Within r2SCAN+rVV10, HfCl4 adsorbed on a full inhibitor layer of 3-hexyne (bound by hexyne + H* → C6H11*; 2.7 per nm²), less one molecule per cell, on Mo native oxide, modeled as a-MoO3 with 4.1 OH/nm² (slab cell with a surface area of 1.46 nm²) (remark: one patch of a glass that a learned potential made) is found to have a shortest distance from the molecule's Hf to the surface's O of 2.16 Å, a height of the precursor's Hf above the undisturbed layer's top heavy atom of 0.0 Å and a net Bader charge of the adsorbed molecule of -0.06 e.
(cyclopentadienyl)tris(dimethylamido)hafnium adsorbed on dried amorphous SiO2, with strained, exposed Si and 1.4 free OH per nm² (1.45 nm² cell) was studied in r2SCAN+rVV10 (remark: one patch of a glass that a learned potential made; the adsorbed molecule has a nearly broken bond; the slab has a lower form), where its shortest distance from the molecule's Hf to the surface's O equals 2.04 Å, its shortest distance from the molecule's N to the surface's Si equals 1.84 Å, its elongation of the molecule's most stretched Hf-N bond on adsorption equals 23 % and its net Bader charge of the adsorbed molecule equals 0.01 e.